Calculated properties

Calculations on rhombohedral Na2TaAsO6 (R-3, #148) with GGA-PBE yield an elastic stiffness coefficient c44 of 77.60 GPa.
With GGA-PBEsol, we obtain for the (100) surface plane of tetragonal yttrium orthotantalate (I-4m2, #119) (film 4.0 angstroms in thickness) an E_vac − E_CBM of 2.75 eV.